Simulation summary

With rev-vdW-DF2, we obtain for the reaction SiFN(CH3)2* → SiN(CH3)2* + F* on Ru/Si-terminated CsCl-type RuSi(110) (remark: this method missed its lab check) a barrier height from the adsorbed reactant to the transition state of 0.88 eV. With transition-state theory on r²SCAN+rVV10, we obtain for the reaction [C6H5N]H* + Ru(EtCp)2 → [C6H5N]Ru(EtCp)* + EtCpH (Ru(EtCp)2 = bis(ethylcyclopentadienyl)ruthenium) at a full inhibitor layer of aniline (bound by aniline + OH* → C6H6N* + H2O; 4.5 per nm²), less one molecule per cell, on a-Al2O3 with a surface OH coverage of 7.2 per nm² (surface cell area 1.11 nm², p = 10 Pa) (remark: not checked against measurements; a higher saddle may lie on the way; crowded by its periodic images; one patch of a glass that a learned potential made; the slab has a lower form; with estimated vibrations) a log10 of the site-normalized net reaction rate in s⁻¹ at 150 °C, with competing channels neglected of -40.5, a log10 of the site-normalized net reaction rate in s⁻¹ at 250 °C, with competing channels neglected of -33.2 and a log10 of the site-normalized net reaction rate in s⁻¹ at 350 °C, with competing channels neglected of -28.3. With PBEsol on rescaled r²SCAN geometries, we obtain for O trapped at a vacancy of Au in AuAl2 [Fm-3m] (remark: not checked against measurements) a log₁₀ cv for 50% O trapping at 100 °C (cv in vacancies per host atom) of -26.5, a log₁₀ cv for 50% O trapping at 400 °C (cv in vacancies per host atom) of -14.9 and a log₁₀ cv for 50% O trapping at 800 °C (cv in vacancies per host atom) of -9.5. With PBEsol ΔSCF on r²SCAN+rVV10 geometries, we obtain for a Hf atom (bonded to 3 N and 2 C, and to 2 Si of the surface) of intact adsorbed HfCp(NMe2)3 on clean C54 TiSi2(001) surface (coverage = 0.64/nm2) (remark: not checked against measurements; the thin slab distorts; the surface is metastable, as it has a lower form; partly dissociated, with a bond stretched by over 18%; less sure for a transition metal in a compound) a core-level Hf 4f7/2 binding-energy shift (relative to Hf bonded to 3 N and 5 C in gaseous HfCp(NMe2)3, after adding the adsorbate-free surface's work function) of -0.97 eV. Calculations on the clean C(100)-(2×1) surface of diamond, with symmetric dimers, after uptake of 4.0 F atoms/nm² (1.01 nm^2 surface supercell) with r²SCAN+rVV10 (remark: from a provisional projection; r2SCAN+rVV10's magnetism here may be an artefact) yield an avg. ICOHP (C–C back bonds, intact), before modification, surface C binding 1 added F of -12.84 eV and a final-state average ICOHP of the unbroken back bonds to C of surface C atoms having 1 added F neighbours of -10.37 eV. With DFT (r2SCAN), we obtain for the non-dissociated screw dislocation in boron monophosphide [F-43m, no. 216] (Burgers vector 1/2⟨110⟩, line along ⟨110⟩, core structure: glide set, reconstructed with a double period, dipole array with cores 16 Å apart) (remark: not checked against measurements) a minimum B-P bond length in the core of 1.88 angstrom, a maximum B–P bond length at the dislocation core of 2.14 angstrom, a d_P-P (core) of 2.48 angstrom and a d_B-B (core) of 1.94 angstrom. With HSE06 on r²SCAN geometries, we obtain for the Si vacancy at the 30° Shockley partial dislocation in elemental silicon [Fd-3m, no. 227] (Burgers vector 1/6⟨112⟩, line along ⟨110⟩, glide plane (111), core structure: glide set, with its core atoms paired along the line, one defect per 15.4 Å of line) (remark: not checked against measurements) an ε(-1/-2) − E_VBM in the bulk of 0.94 eV. With r²SCAN+rVV10, we obtain for tetragonal (P42/nmc) Hf0.5Zr0.5O2 co-doped with 6.25 at.% Sc and 3.12 at.% W (cation basis) (unstressed, disorder represented by a single Zr15Hf14Sc2WO64 quasirandom cell) a cell volume normalized per cation site of 33.24 Å^3. Calculations on the gas-phase reaction SiF2(CH3)2 → SiF2CH2 + CH4 with RPBE//PBE0-D3(BJ) (remark: not checked against measurements) yield an enthalpy of reaction at 298 K of 248.1 kJ/mol. Calculations on silicon (space group Fd-3m) with a substitutional bismuth concentration of 1.5×10²¹ atoms/cm³ (3.12 at.%) (periodically repeated neutral dopants, lattice constants fixed at the undoped r2SCAN values, no SOC) with TASK on r²SCAN geometries (remark: the same calculation in HSE06 missed its lab check) yield an electron optical mass (pristine host, rigid-band model, same carrier concentration) of 0.360 mₑ and an unscreened Drude plasma frequency of the pure host with equivalent rigid-band electron doping of 2.44 eV. Calculations on the surface reaction Ti(CH3)Cl3* → Ti(CH2)Cl3* + H* on the Al-terminated γ-TiAl(110) surface with optB88-vdW//rev-vdW-DF2 (remark: this method puts whole depositions too far uphill) yield a reaction energy relative to isolated adsorbed species, without coadsorbate interactions of 0.09 eV. Calculations on wz-Al0.75Sc0.25N:Mg,Zr with 4.17% Mg and 4.17% Zr as percentages of all cation sites (zero pressure, one Al32Sc12Zr2Mg2N48 SQS, single-domain state) with hybrid DFT (HSE06) (remark: not checked against measurements) yield an elastic modulus C11 of 314 GPa, an elastic modulus C12 of 146 GPa, an elastic modulus C13 of 131 GPa, an elastic modulus C33 of 222 GPa and an elastic modulus C44 of 102 GPa.